PBEsol+DMFT run on Pt2CuAl [P4/mmm, #123], Mn atom occupying an Al lattice site (Mn_Al), substitution level 1/8 finished: largest long-lived d-shell local moment in the paramagnetic state = 3.999 Bohr magnetons, maximum instantaneous local moment of a d shell = 4.091 Bohr magnetons
PBEsol+DMFT run on FeBi2SnO6 [P21/c, #14] finished: largest long-lived d-shell local moment in the paramagnetic state = 3.856 Bohr magnetons, maximum instantaneous local moment of a d shell = 3.878 Bohr magnetons
PBEsol+DMFT run on (110)-oriented TiNbVSn surface [F-43m, #216], 9.1 Å thick layer finished: largest long-lived d-shell local moment in the paramagnetic state = 1.202 Bohr magnetons, maximum instantaneous local moment of a d shell = 2.318 Bohr magnetons, QP mass enhancement = 1.573
PBEsol+DMFT run on TiNi2Pd [P4/mmm, #123] finished: largest long-lived d-shell local moment in the paramagnetic state = 0.135 Bohr magnetons, maximum instantaneous local moment of a d shell = 1.613 Bohr magnetons, QP mass enhancement = 1.226
PBEsol+DMFT run on YTaNbGe2 [F222] finished: largest long-lived d-shell local moment in the paramagnetic state = 0.012 Bohr magnetons, maximum instantaneous local moment of a d shell = 1.696 Bohr magnetons, QP mass enhancement = 1.028
PBEsol+DMFT run on WTi5C4Si2 [P3m1, #156], Ga atom occupying a Si lattice site (Ga_Si) (next to 6 Ti), substitution level 1/8 finished: largest long-lived d-shell local moment in the paramagnetic state = 0.051 Bohr magnetons, maximum instantaneous local moment of a d shell = 1.546 Bohr magnetons
PBEsol+DMFT run on MnFe5Pd2 [Cmmm], Cd substituting for Pd, 1 in 8 finished: largest long-lived d-shell local moment in the paramagnetic state = 3.759 Bohr magnetons, maximum instantaneous local moment of a d shell = 3.877 Bohr magnetons
PBEsol+DMFT run on Co2Ni [I41/amd, #141] finished: largest long-lived d-shell local moment in the paramagnetic state = 0.920 Bohr magnetons, maximum instantaneous local moment of a d shell = 1.647 Bohr magnetons, QP mass enhancement = 2.413
PBEsol+DMFT run on (001)-oriented RhCo2 surface [P4/nmm, #129], 10.4 Å thick layer finished: largest long-lived d-shell local moment in the paramagnetic state = 0.956 Bohr magnetons, maximum instantaneous local moment of a d shell = 1.696 Bohr magnetons, QP mass enhancement = 2.334
PBEsol+DMFT run on Mn5B3 [Fmmm, #69] finished: largest long-lived d-shell local moment in the paramagnetic state = 0.896 Bohr magnetons, maximum instantaneous local moment of a d shell = 2.122 Bohr magnetons
PBEsol+DMFT run on TiAu2 [I4/mmm, #139], Mg atom occupying an Au lattice site (Mg_Au), 10% Mg substitution finished: largest long-lived d-shell local moment in the paramagnetic state = 0.622 Bohr magnetons, maximum instantaneous local moment of a d shell = 1.739 Bohr magnetons
PBEsol+DMFT run on CoPd [P21/m, #11] finished: largest long-lived d-shell local moment in the paramagnetic state = 1.613 Bohr magnetons, maximum instantaneous local moment of a d shell = 1.888 Bohr magnetons, QP mass enhancement = 4.862